Computed values

vdW-DF-cx run on titanium tantalum tin selenide TiTaSnSe6 (P3m1) finished: ΔE_f = -0.7 eV/atom
r2SCAN+D3(BJ) run on cesium potassium sodium hydride CsK2Na2H5 (C2/m) (remark: doubtful: it includes the strain energy of another functional's geometry) finished: ΔE_f = -0.3 eV/atom